Within MACE-MPA-0 (machine-learned potential), scandium lead niobium oxide (ScPb₂NbO₆) in Amm2, #38 ((100) in-plane biaxial strain of -1.5%) is found to have an E(ε) − E(0) of 3.111 meV atom⁻¹ and a mean in-plane normal stress in the tension-positive convention of -2.400 GPa. Within PET-OMat-S (machine-learned potential), titanium niobium silicide (TiNbSi₄) in Amm2, #38 (+3% [001] uniaxial strain) is found to have an E(ε) − E(0) of 6.546 meV atom⁻¹ and a uniaxial stress (tension positive) of 4.583 GPa. Within DFT-PBEsol, Si2CN4 in Aea2 (+2.4% biaxial strain in the (001) plane) (remark: doubtful) is found to have an E(ε) − E(0) of 18.47 meV atom⁻¹. Within SevenNet-l3i5 (machine-learned potential), aluminum tantalum niobium oxide (Al₂TaNbO₈) in Cm, #8 (-4.5% [010] uniaxial strain) is found to have an E(ε) − E(0) of 19.60 meV atom⁻¹ and a uniaxial stress (tension positive) of -11.37 GPa. Within DFT-PBEsol, LiNbO3 in C2/m (+1.6% uniaxial strain along [100], other dimensions held) is found to have an E(ε) − E(0) of 1.497 meV atom⁻¹ and a uniaxial stress (tension positive) of 3.015 GPa. Within SevenNet-l3i5 (machine-learned potential), the Ba-Ca-Mn-Bi compound BaCaMn₂Bi₄ in P4mm, #99 ((100) in-plane biaxial strain of +1%) (remark: not the ground state) is found to have an E(ε) − E(0) of 0.907 meV atom⁻¹ and a mean in-plane normal stress in the tension-positive convention of 0.467 GPa. Within PET-OMat-S (machine-learned potential), the Mg-Sc-Ta compound Mg₂ScTa in Pmm2, #25 ((001) in-plane biaxial strain of +2.4%) is found to have an E(ε) − E(0) of 9.271 meV atom⁻¹ and a mean in-plane normal stress in the tension-positive convention of 2.914 GPa. Within rigid-ion Morse (force field), aluminum oxide in R3m, #160 (+2.4% [0001] uniaxial strain) is found to have an E(ε) − E(0) of 4.551 meV atom⁻¹ and a uniaxial stress (tension positive) of 6.694 GPa. FePtNi6 in P4/mmm (+3.6% shear strain between [110] and [001]) was studied in EAM (force field), where its E(ε) − E(0) equals 5.252 meV atom⁻¹ and its shear stress equals 4.163 GPa. ordered Ta₀.₅Nb₀.₅P in Imm2, #44 ((001) in-plane biaxial strain of -2%) was studied in DFT-PBE, where its E(ε) − E(0) equals 15.39 meV atom⁻¹ and its mean in-plane normal stress in the tension-positive convention equals -7.688 GPa. Mn₆In₂CN in P4/mmm, #123 ((001) in-plane biaxial strain of -0.5%) was studied in PET-OMat-S (machine-learned potential), where its E(ε) − E(0) equals 0.242 meV atom⁻¹ and its mean in-plane normal stress in the tension-positive convention equals -0.675 GPa. Within PET-MAD-S 1.6+D3(BJ) (machine-learned potential), yttrium scandium nitride (Y₂Sc₃N₅) in C2/m, #12 ((100) in-plane biaxial strain of +3%) is found to have an E(ε) − E(0) of 26.50 meV atom⁻¹ and a mean in-plane normal stress in the tension-positive convention of 10.69 GPa. cadmium tin sulfide (CdSnS₃) in R32, #155 (+1.5% [0001]/[112̄0] shear strain) was studied in SevenNet-0 (machine-learned potential), where its E(ε) − E(0) equals 0.199 meV atom⁻¹ and its shear stress equals 0.186 GPa. ordered GaP₀.₅As₀.₅ in Pmn2₁, #31 ((001) in-plane biaxial strain of +1%) was studied in GFN1-xTB (tight binding), where its E(ε) − E(0) equals 1.242 meV atom⁻¹ and its mean in-plane normal stress in the tension-positive convention equals 0.861 GPa. Within PET-OMAD-S (machine-learned potential), Be in P63/mmc (-0.8% biaxial strain in the (0001) plane) is found to have an E(ε) − E(0) of 1.025 meV atom⁻¹ and a mean in-plane normal stress in the tension-positive convention of -2.739 GPa. Within r2SCAN+D4, ordered Mg₀.₂Zn₀.₈O in C2/m, #12 (+0.75% [001] uniaxial strain) is found to have an E(ε) − E(0) of 0.450 meV atom⁻¹ and a uniaxial stress (tension positive) of 2.022 GPa. HfTi₃C₃N in R3m, #160 ((0001) in-plane biaxial strain of -1%) was studied in GFN1-xTB (tight binding), where its E(ε) − E(0) equals 2.590 meV atom⁻¹ and its mean in-plane normal stress in the tension-positive convention equals -4.817 GPa. ordered Si₀.₅Ge₀.₅ in P3̄m1, #164 ((0001) biaxial strain, ε∥ = +2.4%, ε⊥ = 0) was studied in DFT-PBEsol, where its E(ε) − E(0) equals 15.18 meV atom⁻¹ and its mean in-plane normal stress in the tension-positive convention equals 4.425 GPa. scandium tantalum niobium oxide (Sc₂TaNbO₈) in P2, #3 (-1.5% [001] uniaxial strain) was studied in DFT-PBE, where its E(ε) − E(0) equals 1.732 meV atom⁻¹ and its uniaxial stress (tension positive) equals -3.100 GPa. Within PET-OMat-S (machine-learned potential), scandium indium aluminum nitride (Sc₄In₂AlN₇) in R3m, #160 (+1.5% [0001] uniaxial strain) is found to have an E(ε) − E(0) of 2.763 meV atom⁻¹ and a uniaxial stress (tension positive) of 5.158 GPa. iron nickel oxide (FeNi₂O₄) in Fd3̄m, #227 ((001) in-plane biaxial strain of +0.5%) was studied in MACE-MPA-0 (machine-learned potential), where its E(ε) − E(0) equals 0.348 meV atom⁻¹ and its mean in-plane normal stress in the tension-positive convention equals 1.027 GPa. ordered Si₀.₅Sn₀.₂₅Ge₀.₂₅ in P31m, #157 ((0001) biaxial strain, ε∥ = -3%, ε⊥ = 0) was studied in DFT-r2SCAN, where its E(ε) − E(0) equals 27.60 meV atom⁻¹ and its mean in-plane normal stress in the tension-positive convention equals -6.541 GPa. strontium palladium oxide (Sr₂PdO₃) in Immm, #71 ((100) in-plane biaxial strain of +0.75%) was studied in DFT-r2SCAN, where its E(ε) − E(0) equals 1.435 meV atom⁻¹ and its mean in-plane normal stress in the tension-positive convention equals 2.223 GPa. GeSi₂N₄ in Pm, #6 (+1.6% [100] uniaxial strain) was studied in GFN1-xTB (tight binding), where its E(ε) − E(0) equals 1.493 meV atom⁻¹ and its uniaxial stress (tension positive) equals 2.588 GPa. A nanosheet of SnPbSSe (biaxial in-plane strain ε = -1.5%) was studied in PET-MAD-S 1.6 (machine-learned potential), where its E(ε) − E(0) equals 3.282 meV atom⁻¹ and its average in-plane stress σ2D (+ tensile, − compressive) equals -0.780 N/m. Within PBE+D3(BJ), LiNaO in P4/nmm (-0.8% biaxial strain in the (001) plane) is found to have an E(ε) − E(0) of 0.524 meV atom⁻¹ and a mean in-plane normal stress in the tension-positive convention of -1.075 GPa. Within DFT-PBEsol, Nb2AsP in Imm2 (-0.75% uniaxial strain along [001]) is found to have an E(ε) − E(0) of 0.589 meV atom⁻¹ and a uniaxial stress (tension positive) of -1.444 GPa. ordered BeI₁.₂₅Br₀.₇₅ in P1, #1 ((001) in-plane biaxial strain of -0.5%) was studied in PBE+D3(BJ), where its E(ε) − E(0) equals 0.127 meV atom⁻¹ and its mean in-plane normal stress in the tension-positive convention equals -0.087 GPa. GaAlO3 in Cm (-0.75% biaxial strain in the (001) plane) was studied in SevenNet-l3i5 (machine-learned potential), where its E(ε) − E(0) equals 1.242 meV atom⁻¹ and its mean in-plane normal stress in the tension-positive convention equals -2.583 GPa. Ta3CN2 in Amm2 (+1.5% biaxial strain in the (010) plane, other dimensions held) was studied in PET-OMAD-S (machine-learned potential), where its E(ε) − E(0) equals 10.82 meV atom⁻¹ and its mean in-plane normal stress in the tension-positive convention equals 9.766 GPa. sodium tin arsenide (NaSn₂As₂) in R3̄m, #166 (-1.2% [11̄00] uniaxial strain) was studied in PET-OMAD-S (machine-learned potential), where its E(ε) − E(0) equals 0.680 meV atom⁻¹ and its uniaxial stress (tension positive) equals -0.743 GPa. Within EAM (force field), Mo in Im-3m (-1.2% uniaxial strain along [111]) is found to have an E(ε) − E(0) of 2.178 meV atom⁻¹ and a uniaxial stress (tension positive) of -3.773 GPa.